Computed values

Compound; Space group; Functional; Energy separation ΔE to the next valence band [eV]
CuLaRaS3; Cmcm; r2SCAN+rVV10; 0.00
Bi2AlLiRb2; Ibam; r2SCAN+rVV10; 0.01
CuYSrSe3; Cmcm; r²SCAN; 0.00
KRbSiSeS2; C2/m; r2SCAN+rVV10; 0.12
SnZnNa2O4; P2/m; r²SCAN; 0.39
GaRaAtO6; P312; r²SCAN; 0.00
Hg2KCs3H8; P-3m1; r²SCAN; 0.12
NaCaSb; P-62m; r2SCAN+rVV10; 0.15
Ba2ErBiO6; C2/m; r²SCAN; 0.00
RbCsSiOSeS; C2/m; r2SCAN+rVV10; 0.00
CH6N2O3; Pbcn; r2SCAN+rVV10; 0.00
BiBa3I3; Pm-3m; r2SCAN+rVV10; 0.00
Y4N2S3; Pnnm; r²SCAN; 0.00
Cr2TlKO8; P-3; r²SCAN; 0.00
AgZnGaSe3; Cm; r2SCAN+rVV10; 0.48
lutetium oxysulphate; C2/c; r²SCAN; 0.00